The etch step (*O)SiF3 + CF2(g) → SiF3-CF2-*O (CF2 inserting into the Si-O back bond; once the site has reacted with 2 HF) on non-crystalline SiO2 bearing 4.1 fluorine atoms per nm² (Si centre, initial bonds to F/F/F/O of 1.56/1.57/1.57/1.60 Å, 1.60 Å bond ruptured, surface supercell of 1.45 nm²) was studied in HSE06-D3(BJ)//r²SCAN+rVV10 with a ωB97M-V cluster correction (remark: r2SCAN+rVV10 missed its lab check on barriers; one patch of a glass that a learned potential made; one site of one small amorphous model; the surface is metastable, as it has a lower form), where its activation barrier (from the adsorbed state) equals 1.13 eV, its transition-state energy (relative to the separated reactants) equals 0.90 eV, its reverse barrier equals 1.06 eV and its overall barrier (largest rise from any state to a later one) equals 1.13 eV.
The ligand transfer F* + SiF3Cl → Cl* + SiF4, which hands Cl to a top Li atom (originally bonded to 5 F) on LiF(100) (1.18 nm² cell) was studied in rev-vdW-DF2//r²SCAN+rVV10 (remark: r2SCAN+rVV10 missed its lab check on barriers; a lower path may exist), where its activation barrier (from the adsorbed state) equals 0.70 eV, its transition-state energy (relative to the separated reactants) equals 0.52 eV, its reverse barrier (from the adsorbed products) equals 0.83 eV and its overall barrier (largest rise from any state to a later one, desorption included) equals 0.70 eV.
Within r2SCAN meta-GGA, W substituting for Co at the symmetric Σ3 [1-10] tilt grain boundary with (112) boundary plane in fluorite CoSi2 (areal solute density 1/1.04 nm⁻²) (remark: not checked against measurements; the fracture surfaces are metastable; a lower, rearranged form isn't counted; may not be fully relaxed; the host has moments that may be an artifact) is found to have a Rice-Wang change in the work of separation per solute atom (negative if embrittling) (solute at its most stable site on either fracture surface) of -0.56 eV, a change in the work of separation per area (solute at its most stable site on either fracture surface) of -0.09 J/m² and a free-surface segregation energy from its most stable form, off the lattice sites beside an empty Co site, in bulk CoSi2 (negative if bound) (solute at its most stable site on either fracture surface) of -1.78 eV.
Within HSE06 on r²SCAN geometries, Y_Al at the perfect basal screw dislocation in aluminum nitride (AlN) [P63mc] (Burgers vector 1/3⟨11-20⟩, line along ⟨11-20⟩, core structure: shuffle set, in the middle of a six-membered ring, one defect per 12.4 Å of line) (remark: not checked against measurements) is found to have a most stable charge state (at the core, Fermi level at mid-gap) of 0.00 e and a most stable charge state (in the bulk, Fermi level at mid-gap) of 0.00 e.
Within HSE06 ΔSCF on r²SCAN+rVV10 geometries, a Cl atom (in Cl5Si2; bonded to Si; Cl-Si 2.07 Å; one of 4 alike) of reacted Si2Cl6 (split into Cl5Si2 (on Ge) and Cl (on Ge)) on bare Ge(100), with buckled dimers (p(2×2)) (coverage 0.78 per nm²) (remark: not checked against measurements; other products may be lower) is found to have a core-level Cl 2p3/2 binding-energy shift (relative to Cl bonded to Si in gaseous Si2Cl6) of -1.99 eV.
A chlorine substitutional on oxygen complexed with a scandium substitutional on zirconium in m-zirconia (charge -1, spin 1/2, on the O site with 3 Zr at a mean 2.09 Å, about C1 symmetry, nucleus: Zr with 7 O at 2.07 to 2.28 Å, 3.14 Å from the atom with the most spin) was studied in DD-PBE0 on HSE06 geometries (remark: not checked against measurements), where its quadrupole coupling eQVzz/h of ⁹¹Zr equals -9.33 MHz.
A substitutional beryllium dopant in aluminum (Al) [Fm-3m] was studied in PBEsol on r²SCAN geometries (remark: not checked against measurements), where its solution energy (against bulk Be) equals 0.67 eV.
Within HSE06 hybrid DFT, an O vacancy with 2 N in place of 2 O beside it near the interface of orthorhombic Hf0.5Zr0.5O2(100) on amorphous Al2O3 (0.7 Å into the amorphous Al2O3 from interface 1) (remark: one site in one model; this method missed its lab check) is found to have an isotropic Hf-177 hyperfine coupling of the atom with the most spin (charge state -1) of 181.2 MHz.
tetragonal P42/nmc ZrO2 with Al substituting 3.12% of the cation sites and H substituting 1.56% of the anion sites (fully relaxed, single Zr31AlO63H SQS) was studied in DFT (PBEsol) (remark: the same calculation in r2SCAN+rVV10 missed its lab check), where its mean static permittivity (at fixed strain) equals 47.1, its lowest principal static permittivity (at fixed strain) equals 20.2, its middle principal static permittivity (at fixed strain) equals 59.3 and its highest principal static permittivity (at fixed strain) equals 61.6.
Within r²SCAN+rVV10, the reaction S (adatom) + Si (top layer) → S (top layer) + Si (adatom) (incorporation of an adatom) on clean silicon (001) 2×1 surface under an equibiaxial in-plane strain of +3.0% (2.51 nm² slab cell) (remark: not checked against measurements; a bare dimer is flat rather than buckled in some state; on this stretched face a flat dimer may be lower) is found to have an incorporation energy (negative if favourable) of 0.85 eV.
Interstitial Ta in InAlP2 [P-4m2] was studied in DD-RSH-CAM (remark: a lower state may be missing; spin-orbit coupling matters here, and is left out; less sure for a partly filled d or f shell; this method missed its lab check), where its transition level above valence band (+4/+2) equals 0.31 eV, its transition level below conduction band (+4/+2) equals 2.07 eV, its transition level above valence band (+2/+1) equals 1.23 eV, its transition level below conduction band (+2/+1) equals 1.14 eV, its transition level above valence band (+1/0) equals 1.83 eV and its transition level below conduction band (+1/0) equals 0.55 eV.
Ga on Si's site next to interstitial Mn in diamond cubic Si [Fd-3m] (charge +1, spin 5/2, about C3v symmetry, nucleus: Si with 4 Si at 2.34 to 2.42 Å and 1 Mn at 2.52 Å, 2.52 Å from the atom with the most spin, mean of 3 alike) was studied in PBEsol on HSE06 geometries, where its net spin on the atom (in its Voronoi cell) equals 0.087 electrons.
Within r²SCAN on r²SCAN+rVV10 geometries, the reaction Si-O + H2 → Si-H + H-O of one molecule with one Si-O bond in B-doped silica glass with B/Si = 4/15 (simulated as Si30B8O72) (single site chosen for low TS energy, bond length: 1.62 Å, attacked Si coordination: 4 O, leaving O coordination: 1 B + 1 Si, bond angle at that O: 136°) (remark: not checked against measurements; the glass is a bond-switching model) is found to have an energy of the molecule beside the bond before it reacts (relative to the free gas and the empty glass) of -0.04 eV.
The reaction Si-Si + HBr → Si-Br + H-Si of one molecule with one Si-Si bond in a-SiC:H (42 at.% H, Si40C44H60) (one typical scissile bond of 2.39 Å, first coordination shell of the attacked Si: 1 H, 2 C, 1 Si, of the leaving Si: 2 C, 2 Si at 95°, 115° and 130° from the bond) was studied in transition-state theory on r²SCAN+rVV10 (remark: not checked against measurements; the glass is a bond-switching model; the highest of 2 saddles; no tunnelling or back reaction), where its log10 of the prefactor in s⁻¹ (including the zero-point term, 25 °C) equals 13.8, its log10 of the rate constant in s⁻¹ (once the molecule is beside the bond, 400 °C) equals -0.5, its log10 of the rate per bond in s⁻¹ (in equilibrium with the gas at 1 bar, 400 °C) equals -12.5, its log10 of the prefactor in s⁻¹ (including the zero-point term, 400 °C) equals 13.2, its log10 of the rate constant in s⁻¹ (once the molecule is beside the bond, 900 °C) equals 5.2 and its log10 of the rate per bond in s⁻¹ (in equilibrium with the gas at 1 bar, 900 °C) equals -4.7.
Within r2SCAN meta-GGA, an In atom (bonded to 5 O; to 6 O without the defect; 2.22 Å from the defect) at an O vacancy (charge 0; the missing O was bonded to 1 In and 3 Zn; nearest metals Zn at 1.7 Å, Zn at 1.8 Å, In at 2.2 Å, Zn at 2.7 Å and In at 3.0 Å) in amorphous ternary oxide containing indium and zinc in a mole ratio of 1 to 2 (remark: not checked against measurements; a learned potential made the glass; it may ionize in a larger cell; includes a lasting rearrangement of the glass; with the core hole its sign may differ) is found to have an initial-state In 1s binding-energy shift (relative to its element's mean in the defect-free film) of 0.28 eV and an initial-state In 1s binding-energy shift (relative to the same atom without the defect) of 0.26 eV.
a Ge dangling bond bonded to two Si atoms and one Ge atom near the interface between SiO2 and fully relaxed Si0.5Ge0.5(001) (0.5 Å into the Si0.5Ge0.5 from interface 2, total charge 0, reaction: Ge-H + NH3 → Ge-NH2 + H2) was studied in RPBE (remark: one path at one site in one model; an end point may not be fully relaxed; not checked against measurements), where its energy of the transition state relative to the neutral passivated site alone and NH3 in the gas equals 2.11 eV and its energy of the final state relative to the neutral passivated site alone and NH3 in the gas equals 1.89 eV.
Within LC-ωPBE-D3(BJ)/SMD//B3LYP-D4 with no outer waters, the aqueous-phase ligand exchange [Mn(C2O4)(H2O)4] + C2O4²⁻ → [Mn(C2O4)2(H2O)2]²⁻ + 2 H2O (ligand, in any protonation state: oxalate) (remark: the same calculation in ωB97M-V/SMD missed its lab check; the method's mean absolute error on like measurements is 10.4 log units) is found to have a log10 of the binding constant at 25 °C of 8.9.
Within r²SCAN with HSE06 band edges, a hydrogen substitutional on arsenic in Al8SbAs7 [F-43m] (ordered alloy, 24g site, 4 Al neighbours at a mean 2.47 Å) (remark: a charge may not be stable) is found to have a transition level above valence band (0/-1) of 1.54 eV and a transition level below conduction band (0/-1) of 0.11 eV.
A nickel substitutional on titanium in anatase (titanium dioxide) was studied in r²SCAN with HSE06 band edges (remark: a further charge may be stable; a charge may not be stable; the carriers may be the host's own; this method missed its lab check), where its highest stable charge equals 4 e.
Within HSE06 on r²SCAN geometries, an O atom (bonded to 2 Ga and 1 Zn; 2.43 Å from the defect) at an O vacancy holding two H (charge +2; as one H on metal and a hydroxyl; the missing O was bonded to 1 Ga and 3 Zn; nearest metals Ga at 1.7 Å, Zn at 2.1 Å, Zn at 2.3 Å, Zn at 2.9 Å and Ga at 3.4 Å) in amorphous ternary oxide containing gallium and zinc in a mole ratio of 1 to 2 (remark: such values missed their lab check; a learned potential made the glass) is found to have a quadrupole coupling C_Q of ¹⁷O of 5.76 MHz.
Within PBEsol on HSE06 geometries, a calcium substitutional on yttrium complexed with a nitrogen substitutional on oxygen in cubic yttrium oxide (charge +1, spin 1/2, on the Y site with 6 O at a mean 2.28 Å, about C1 symmetry, nucleus: O with 4 Y at 2.22 to 2.35 Å, 3.01 Å from the atom with the most spin) is found to have an isotropic ¹⁷O hyperfine coupling a of -1.68 MHz, an axial ¹⁷O hyperfine coupling b (A∥ = a + 2b) of -1.49 MHz and a net spin on the atom (in its Voronoi cell) of 0.009 electrons.
Within r²SCAN+rVV10, CF2 adsorbed on the bare a-HfO2 surface (a = amorphous) (coverage 0.84 per nm², reacted: split into CF (on Hf and O) and F (on Hf), 1 C-F bond opened) (remark: not checked against measurements; one small patch, and a learned potential made the glass; other products may be lower) is found to have a reactive adsorption energy from the gas (negative if exothermic) of -4.06 eV.
Within HISS, an As dangling bond (backed by one Al, one Ga and one In) with added SH near the interface of Al2O3 on As-terminated In0.5Ga0.5As(001) (1.1 Å into the In0.5Ga0.5As from its upper (001) interface with Al2O3, arsenic-terminated (interface 1)) (remark: one site in one model; the site was built around H, so may be tight; a lower structure may be missing; the passivant doesn't stay bonded at the defect; the defect moves or rebonds away from this site; not checked against measurements) is found to have a passivation reaction energy (negative if exothermic) exchanging atoms with orthorhombic S8 and H2 molecules (Fermi level at mid-gap of In0.5Ga0.5As) of -0.84 eV and a passivation reaction energy (negative if exothermic) from H2S, releasing 1/2 H2 (Fermi level at mid-gap of In0.5Ga0.5As) of -0.34 eV.
The reaction Hf(NMe2)3* + F* + Ga(NMe2)3(g) → Hf(NMe2)4* + GaF(NMe2)2(g) at a top Hf atom (originally bonded to 6 F) on amorphous HfF4 (1.39 nm² cell) was studied in ωB97M-V//r²SCAN+rVV10 (remark: not checked against measurements; a state may be metastable; one site of one small amorphous model), where its reaction energy of the ligand's uptake equals 1.49 eV.